| Formula | Theory | Remark | Thermochemical threshold energy at 0 K [eV] |
|---|---|---|---|
| ionizing collision of an electron with a free SiF$_2$BrI molecule producing SiFBrI + F⁺ + 2e | PBE0-D3(BJ)//ωB97X-D3(BJ) | not checked against measurements | 23.68 |